Computed values

Q: What does PBEsol give for the band of the Ge-Cl stretch of Cl bonded to Ge (one mode per cell) at the reacting site before the step H* + Cl* → HCl(g) (at the two atoms of one dimer (Si-H and Ge-Cl)) on otherwise clean Si(001)-2×1 (2.4 nm² cell) (remark: not checked against measurements; rough, from few k-points)?
A: The IR band intensity per simulation cell (sum over both field directions parallel to the surface) is 28 km/mol.

Task: estimate the PBEsol result for the band of the symmetric N-H stretch of weakly hydrogen-bonded NH2 bonded to Al (one mode per cell) at the reacting site after the step N-H* + Hf(NMe2)4 → N-Hf(NMe2)3* + HNMe2 on AlN(10$\bar{1}$0) slab with a single H adsorbed on every top-layer N and a single NH$_{2}$ on every top-layer Al (0.9 nm² cell) (remark: not checked against measurements; the product may have lower forms).
Answer: absolute IR intensity A per cell (E-field perpendicular to the surface) 5.4 km/mol

Q: What does r2SCAN+rVV10 give for the band of the O-H stretch of OH bonded to Si (2 modes per cell) at the reacting site before the step O-H* + SiH3(NiPr2) → O-SiH3* + HNiPr2 on amorphous SiO2 with 4.1 OH per nm² (1.5 nm² cell) (remark: not checked against measurements; one small patch, and a learned potential made the glass)?
A: The absolute IR intensity A per cell (E-field perpendicular to the surface) is 110 km/mol.

Q: What does r2SCAN+rVV10 give for the band of the O-H stretch of hydrogen-bonded OH bonded to two Al (2 modes per cell) at the reacting site before the step O-H* + Hf(MeCp)2Me(OMe) → O-Hf(MeCp)2(OMe)* + CH4 on hydroxylated α-Al2O3(0001), with 15.3 bridging OH per nm² (1.4 nm² cell) (remark: not checked against measurements)?
A: The absolute IR intensity A per cell (E-field perpendicular to the surface) is 0.5 km/mol.

Q: What does r2SCAN+rVV10 give for the band of the symmetric C-H stretch of CH2 bonded to C and Zn (one mode per cell) at the reacting site after the step O-H* + ZnEt2 → O-ZnEt* + C2H6 on hydroxylated m-HfO$_{2}$($\bar{1}$11) (2.3 terminal OH and 2.3 μ-OH per nm²) (1.3 nm² cell) (remark: not checked against measurements; the product may have lower forms)?
A: The absolute IR intensity A per cell (E-field perpendicular to the surface) is 11 km/mol.

Q: What does r2SCAN+rVV10 give for the band of the O-H stretch of hydrogen-bonded OH bonded to Ga (one mode per cell) on GaN(0001) with Ga on-top site coverages θ(OH) = 0.75 and θ(H$_{2}$O) = 0.25 (1.0 nm² cell) (remark: not checked against measurements; the slab has an unscreened polarization field)?
A: The absolute IR intensity A per cell (E-field perpendicular to the surface) is 5.7 km/mol.

Task: estimate the r2SCAN+rVV10 result for the band of the O-H stretch of OH bonded to Si (the higher in wavenumber of 2 such; one mode per cell) on a-Si$_{2}$N$_{2}$O with NH$_{2}$, OH and NH surface densities of 1.7, 3.4 and 3.4 nm⁻² (1.2 nm² cell) (remark: not checked against measurements; one small patch, and a learned potential made the glass).
Answer: absolute IR intensity A per cell (E-field perpendicular to the surface) 3.6 km/mol

Task: estimate the rev-vdW-DF2 result for the band of the scissor of NH2 bonded to Si (mixed with the antisymmetric deformation of CH3 bonded to N; one mode per cell) at the reacting site after the step N-H* + SiMe2(NMe2)2 → N-SiMe(NMe2)2* + CH4 on β-Si3N4(0001) with 6.0 NH2 and 6.0 NH per nm² (1.5 nm² cell) (remark: not checked against measurements; the product may have lower forms).
Answer: absolute IR intensity A per cell (E-field perpendicular to the surface) 4.9 km/mol

Q: What does r2SCAN+rVV10 give for the band of the bend of GeH bonded to three Ge (6 modes per cell) at the reacting site after the step Ge-H* + Hf(NMe2)4 → Ge-Hf(NMe2)3* + HNMe2 on Ge(100)-(2×1)-H phase with all dimers doubly occupied as H–Ge–Ge–H (1.3 nm² cell) (remark: not checked against measurements; this method's intensities are noisy on Si and Ge, and weak ones by twofold or more; the product may have lower forms)?
A: The absolute IR intensity A per cell (E-field perpendicular to the surface) is 1.0 km/mol.